Calculations on the aqueous cleavage of the Si-H bond of Si-H at a corner of a ten-atom cage cut from silicon and capped with H, as on a (111) face (a cluster model of silicon) by F⁻ (3 further explicit waters, etchant at 1 mol/L, an alternative to the lowest path found, associative path) with PBE0-D3(BJ)/SMD//B3LYP-D4 (remark: this method missed its lab check) yield a Δ‡G at 25 °C (greatest increase from the reactants or any preceding local minimum) of 146.1 kJ mol⁻¹.
With PBE0-D3(BJ)/SMD//B3LYP-D4, we obtain for the Si–N bond-breaking reaction between H₃PO₄ and Si(NH₂)F₂-NH₂ (silicon nitride in the cluster approximation) under aqueous conditions (3 further explicit waters, etchant at 1 mol/L, associative path) (remark: this method missed its lab check; ωB97M-V's Si-N barriers are far below those from measured etch rates) a Δ‡G at 25 °C (greatest increase from the reactants or any preceding local minimum) of 57.8 kJ mol⁻¹ and a decadic logarithm of the Eyring–Polanyi rate per bond in s⁻¹ at 25 °C with etchant at 1 mol dm⁻³ of 2.7.
With r2SCAN-D4/SMD//B3LYP-D4, we obtain for the reaction of Si(OH)₃-SiH₃ with H₂O₂/HF in water (Si-Si bond oxidation, silicon cluster model) (3 further explicit waters, etchant at 1 mol/L, its parts already together, an alternative to the lowest path found, multistep oxidation) (remark: this method missed its lab check) a Δ‡G at 25 °C (greatest increase from the reactants or any preceding local minimum) of 54.5 kJ mol⁻¹.
Calculations on the aqueous cleavage of the Si-O bond of Si(NHSiH3)(OSiH3)(OH)-OSiH3 (a cluster model of silicon oxynitride) by water (helped by H3PO4) (3 further explicit waters, etchant at 1 mol/L, an alternative to the lowest path found, associative path) with LC-ωPBE-D3(BJ)/SMD//B3LYP-D4 (remark: this method missed its lab check) yield a Δ‡G at 25 °C (greatest increase from the reactants or any preceding local minimum) of 86.4 kJ mol⁻¹.
Calculations on the oxidation of the Si–H bond in the silicon cluster model SiH(SiH₃)₂–H by aqueous Cl₂ (3 further explicit waters, etchant at 1 mol/L, one-step oxidation) with DLPNO-CCSD(T)/CBS//B3LYP-D4 plus ωB97M-V/SMD solvation (remark: this method missed its lab check) yield a Δ‡G at 25 °C (greatest increase from the reactants or any preceding local minimum) of 54.4 kJ mol⁻¹ and a decadic logarithm of the Eyring–Polanyi rate per bond in s⁻¹ at 25 °C with etchant at 1 mol dm⁻³ of 3.3.
Calculations on the aqueous cleavage of the Si-N bond of Si(OH)2-NH in the ring Si(OH)2NH(SiH2NH)2 (a cluster model of silicon nitride) by water (3 further explicit waters, in pure water, direct path with no adduct) with LC-ωPBE-D3(BJ)/SMD//B3LYP-D4 (remark: this method missed its lab check; ωB97M-V's Si-N barriers are far below those from measured etch rates) yield a Δ‡G at 25 °C (greatest increase from the reactants or any preceding local minimum) of 94.7 kJ mol⁻¹ and a log10 of the reaction rate per bond in 1/s from the Eyring equation for pure water at 25 °C of -3.8.
Calculations on the aqueous cleavage of the Si-As bond of Si(OH)3-AsH2 (a cluster model of arsenic-doped silicon) by HF2⁻ (3 further explicit waters, etchant at 1 mol/L, associative path) with PBE0-D3(BJ)/SMD//B3LYP-D4 (remark: this method missed its lab check) yield a Δ‡G at 25 °C (greatest increase from the reactants or any preceding local minimum) of 64.7 kJ mol⁻¹ and a decadic logarithm of the Eyring–Polanyi rate per bond in s⁻¹ at 25 °C with etchant at 1 mol dm⁻³ of 1.5.
With ωB97M-V/SMD//B3LYP-D4, we obtain for H₂SO₄-mediated Ga–As bond scission in the GaAs model cluster Ga(OH)₂(H₂O)-AsH₂ in water (3 further explicit waters, etchant at 1 mol/L, its parts already together, a path on which the metal first binds the new group) (remark: this method missed its lab check; the metal has fewer neighbors than in many solids, so may react far more easily than its film; the metal may hold too few waters; ωB97M-V's barriers on metals are below measured ones) a ΔG‡ at 25 °C (maximum rise in G from the reactants or any prior on- or off-path minimum) of 71.2 kJ mol⁻¹ and a log10 of the Eyring rate constant per bond (s⁻¹) at 25 °C and 1 M preassociated etchant of 0.3.
With DLPNO-CCSD(T)/CBS//B3LYP-D4 plus ωB97M-V/SMD solvation, we obtain for the aqueous cleavage of the Si-H bond of Si(BH3⁻)(SiH3)(OH)-H (a cluster model of silicon with boron) by OH⁻ (3 further explicit waters, etchant at 1 mol/L, associative path) (remark: this method missed its lab check; continuum solvation is poor at so high a charge) a Δ‡G at 25 °C (greatest increase from the reactants or any preceding local minimum) of 85.5 kJ mol⁻¹ and a decadic logarithm of the Eyring–Polanyi rate per bond in s⁻¹ at 25 °C with etchant at 1 mol dm⁻³ of -2.2.
With LC-ωPBE-D3(BJ)/SMD//B3LYP-D4, we obtain for the aqueous reaction of water with the GeSn model cluster GeH₂(OH)-SnH₃ that breaks the Ge–Sn bond (3 further explicit waters, in pure water, direct path with no adduct) (remark: this method missed its lab check) a Δ‡G at 25 °C (greatest increase from the reactants or any preceding local minimum) of 132.6 kJ mol⁻¹ and a log10 of the reaction rate per bond in 1/s from the Eyring equation for pure water at 25 °C of -10.4.
Calculations on the aqueous cleavage of the Si-O bond of Si(CH3)-O at a corner of the cage Si4O6, whose other corners bear H (a cluster model of a low-k organosilicate) by HF (3 further explicit waters, etchant at 1 mol/L, associative path) with r2SCAN-D4/SMD//B3LYP-D4 (remark: this method missed its lab check) yield a Δ‡G at 25 °C (greatest increase from the reactants or any preceding local minimum) of 54.7 kJ mol⁻¹ and a decadic logarithm of the Eyring–Polanyi rate per bond in s⁻¹ at 25 °C with etchant at 1 mol dm⁻³ of 3.2.
With r2SCAN-D4/SMD//B3LYP-D4, we obtain for the wet-etch step in which liquid water breaks the Si-H bond of the silicon model cluster Si(SiH₃)F₂-H (3 further explicit waters, in pure water, an alternative to the lowest path found, associative path) (remark: this method missed its lab check) a Δ‡G at 25 °C (greatest increase from the reactants or any preceding local minimum) of 43.5 kJ mol⁻¹.
Calculations on rupture of the Si–O bond of Si(OSiH₃)(OH)₂-OSiH₃ (a molecular model of SiO₂) by F⁻-assisted water attack in aqueous medium (3 further explicit waters, etchant at 1 mol/L, an alternative to the lowest path found, associative path) with ωB97M-V/SMD//B3LYP-D4 (remark: this method missed its lab check) yield a Δ‡G at 25 °C (greatest increase from the reactants or any preceding local minimum) of 72.3 kJ mol⁻¹.
With LC-ωPBE-D3(BJ)/SMD//B3LYP-D4, we obtain for Ti-N scission by OH⁻ at an oxidized Ti nitride surface (aqueous, cluster model Ti(OH)₃-NHTi(OH)₃) (3 further explicit waters, etchant at 1 mol/L, hydrolysis) (remark: this method missed its lab check; the metal has fewer neighbors than in many solids, so may react far more easily than its film; the metal may hold too few waters; ωB97M-V's barriers on metals are below measured ones; forms with a further bridge, which can be much lower, were left out) a Δ‡G at 25 °C (greatest increase from the reactants or any preceding local minimum) of 18.7 kJ mol⁻¹ and a decadic logarithm of the Eyring–Polanyi rate per bond in s⁻¹ at 25 °C with etchant at 1 mol dm⁻³ of 9.5.
Calculations on the breaking of the silicon–silicon bond in SiH₂(OH)-Si(SiH₃)(GeH₃)₂ (a molecular model of SiGe) by reaction with liquid water (3 further explicit waters, in pure water, a second alternative to the lowest path found, associative path) with ωB97M-V/C-PCM//B3LYP-D4 (remark: this method missed its lab check; the vibrations don't confirm a saddle) yield a Δ‡G at 25 °C (greatest increase from the reactants or any preceding local minimum) of 98.6 kJ mol⁻¹.
Calculations on Si-N bond breaking by H₃PO₄ (aqueous, SiO_xN_y cluster model Si(NHSiH₃)(OSiH₃)(OH)-NHSiH₃) (3 further explicit waters, etchant at 1 mol/L, an alternative to the lowest path found, associative path) with ωB97M-V/SMD//B3LYP-D4 (remark: this method missed its lab check; ωB97M-V's Si-N barriers are far below those from measured etch rates) yield a Δ‡G at 25 °C (greatest increase from the reactants or any preceding local minimum) of 49.0 kJ mol⁻¹.
With ωB97M-V/SMD//B3LYP-D4, we obtain for the aqueous cleavage of the Si-N bond of Si(NHSiH3)2F-NHSiH3 (a cluster model of silicon nitride) by water (helped by F⁻) (3 further explicit waters, etchant at 1 mol/L, associative path) (remark: this method missed its lab check; ωB97M-V's Si-N barriers are far below those from measured etch rates) a Δ‡G at 25 °C (greatest increase from the reactants or any preceding local minimum) of 61.4 kJ mol⁻¹, a decadic logarithm of the Eyring–Polanyi rate per bond in s⁻¹ at 25 °C with etchant at 1 mol dm⁻³ of 2.0 and a log_10 of the second-order transition-state theory rate constant per bond in M⁻¹ s⁻¹ (25 °C, dilute limit) of 2.0.
With ωB97M-V/SMD//B3LYP-D4, we obtain for the aqueous cleavage of the Sn-O bond of Sn(CH3)(OH)2-OSn(OH)2CH3 (a cluster model of a tin-oxo resist) by F⁻ (3 further explicit waters, etchant at 1 mol/L, a path on which the metal first binds the new group) (remark: this method missed its lab check; the metal has fewer neighbors than in many solids, so may react far more easily than its film; the metal may hold too few waters; ωB97M-V's barriers on metals are below measured ones; forms with a further bridge, which can be much lower, were left out) a Δ‡G at 25 °C (greatest increase from the reactants or any preceding local minimum) of 36.5 kJ mol⁻¹ and a decadic logarithm of the Eyring–Polanyi rate per bond in s⁻¹ at 25 °C with etchant at 1 mol dm⁻³ of 6.4.
With LC-ωPBE-D3(BJ)/SMD//B3LYP-D4, we obtain for solution-phase Ge–H scission by HF (germanium model cluster GeH(GeH₃)₂–H, water as solvent) (no further explicit waters, etchant at 1 mol/L, direct path with no adduct) (remark: this method missed its lab check; ωB97M-V's barriers for Ge and SiGe are far above those from measured etch rates) a Δ‡G at 25 °C (greatest increase from the reactants or any preceding local minimum) of 176.6 kJ mol⁻¹ and a decadic logarithm of the Eyring–Polanyi rate per bond in s⁻¹ at 25 °C with etchant at 1 mol dm⁻³ of -18.1.
With DLPNO-CCSD(T)/CBS//B3LYP-D4 plus ωB97M-V/SMD solvation, we obtain for the aqueous cleavage of the Si-Cl bond of SiCl3-Cl by HF2⁻ (3 further explicit waters, etchant at 1 mol/L, an alternative to the lowest path found, associative path) (remark: this method missed its lab check) a Δ‡G at 25 °C (greatest increase from the reactants or any preceding local minimum) of 57.1 kJ mol⁻¹.
Calculations on the oxidation by aqueous H₂O₂ of the Si–Si bond in silicon modeled as a SiHF₂–SiH₃ cluster (3 further explicit waters, etchant at 1 mol/L, multistep oxidation) with DLPNO-CCSD(T)/CBS//B3LYP-D4 plus ωB97M-V/SMD solvation (remark: this method missed its lab check) yield a Δ‡G at 25 °C (greatest increase from the reactants or any preceding local minimum) of 64.9 kJ mol⁻¹ and a decadic logarithm of the Eyring–Polanyi rate per bond in s⁻¹ at 25 °C with etchant at 1 mol dm⁻³ of 1.4.
Calculations on the aqueous cleavage of the Si-O bond of Si(OH)3-OAl(OH)3⁻ (a cluster model of a silicate of Al) by HF with H3O⁺ (3 further explicit waters, etchant at 1 mol/L, its parts already together, associative path) with PBE0-D3(BJ)/SMD//B3LYP-D4 (remark: this method missed its lab check; the metal has fewer neighbors than in many solids, so may react far more easily than its film; the metal may hold too few waters; forms with a further bridge, which can be much lower, were left out) yield a Δ‡G at 25 °C (greatest increase from the reactants or any preceding local minimum) of 60.9 kJ mol⁻¹ and a log10 of the Eyring rate constant per bond (s⁻¹) at 25 °C and 1 M preassociated etchant of 2.1.
With r2SCAN-D4/SMD//B3LYP-D4, we obtain for the aqueous cleavage of the Si-O bond of Si(OH)2(O⁻)-OSiH3 (a cluster model of SiO2 in an alkali) by HF2⁻ (3 further explicit waters, etchant at 1 mol/L, associative path) (remark: this method missed its lab check; continuum solvation is poor at so high a charge) a Δ‡G at 25 °C (greatest increase from the reactants or any preceding local minimum) of 57.6 kJ mol⁻¹ and a decadic logarithm of the Eyring–Polanyi rate per bond in s⁻¹ at 25 °C with etchant at 1 mol dm⁻³ of 2.7.
With ωB97M-V/SMD//B3LYP-D4, we obtain for Si–O scission (cluster: Si(OSiH₃)₂(CH₃)-OSiH₃, model for: low-k OSG, etchant: aq. HF₂⁻) (3 further explicit waters, etchant at 1 mol/L, associative path) (remark: this method missed its lab check) a Δ‡G at 25 °C (greatest increase from the reactants or any preceding local minimum) of 61.5 kJ mol⁻¹, a decadic logarithm of the Eyring–Polanyi rate per bond in s⁻¹ at 25 °C with etchant at 1 mol dm⁻³ of 2.0 and a log_10 of the second-order transition-state theory rate constant per bond in M⁻¹ s⁻¹ (25 °C, dilute limit) of 2.0.